Calculations on BaCaCuO3(100) surface (C2/m, no. 12) (6.2 Å film) with r2SCAN+D3(BJ)-ATM yield a density of states N(E) averaged over approximately EF ± 0.2 eV of 0.110 states/eV per atom.
With HSE, we obtain for a (10-10) slab of Hf6Sn2Ge (about 13 Å thick (on the ordered crystal's own axes)) a density of states N(E) averaged over approximately EF ± 0.2 eV of 0.460 states/eV per atom.
Calculations on MgTiAuAg(110) surface (F-43m, no. 216) (6.8 Å film) with GAM yield a density of states N(E) averaged over approximately EF ± 0.2 eV of 1.179 states/eV per atom.
With r²SCAN, we obtain for Nb4Ru5Zn (P4/mmm) a density of states N(E) averaged over approximately EF ± 0.2 eV of 0.952 states/eV per atom.
With GGA-PBEsol, we obtain for RhCu5(110) surface (P4/mmm, no. 123) (5.5 Å film) (remark: doubtful) a density of states N(E) averaged over approximately EF ± 0.2 eV of 0.884 states/eV per atom.
With BLYP, we obtain for the (100) surface of Pd2GeSi (P21) (14.8 Å film) a density of states N(E) averaged over approximately EF ± 0.2 eV of 0.339 states/eV per atom.
Calculations on Ti8Ir2Ga(110) surface (C2/m, no. 12) (8.2 Å film) with HSE yield a density of states N(E) averaged over approximately EF ± 0.2 eV of 0.531 states/eV per atom.
With r²SCAN, we obtain for La3IrSn3Ge2(10-10) surface (P-62m, no. 189) (13.2 Å film) (remark: doubtful: the cells may differ in a second way, such as a distortion that only some of them made, so their differences needn't come from the stated change) a density of states N(E) averaged over approximately EF ± 0.2 eV of 0.411 states/eV per atom.
With GGA-PBEsol, we obtain for Ca3Pt2Au(100) surface (Cmmm, no. 65) (4.9 Å film) a density of states N(E) averaged over approximately EF ± 0.2 eV of 0.220 states/eV per atom.
With GGA-PBEsol, we obtain for Sn3Si6C (Imm2, no. 44) a density of states N(E) averaged over approximately EF ± 0.2 eV of 0.131 states/eV per atom.
With vdW-DF3-opt2, we obtain for a (110) slab of MgYPdAu (about 12 Å thick, with Ag for the outermost Au) a density of states N(E) averaged over approximately EF ± 0.2 eV of 0.610 states/eV per atom.
With r²SCAN, we obtain for the (110) surface of Fe3Co2Ni3 (P4mm) (5.2 Å film) a density of states N(E) averaged over approximately EF ± 0.2 eV of 0.839 states/eV per atom, a spin polarisation in the vicinity of the Fermi level of -62.65 % and a largest local spin magnetic moment μ_spin of 3.285 Bohr magnetons.